Simulation summary

Compound  Space group  Theory  Remark  Highest optical phonon frequency at Γ [cm⁻¹]
Zn2HgTe3  I-4m2  PET-MAD-S 1.6 (machine-learned potential)  without LO-TO splitting  184
Pb2CsF5  I4/mmm  SevenNet-l3i5 (machine-learned potential)  without LO-TO splitting  299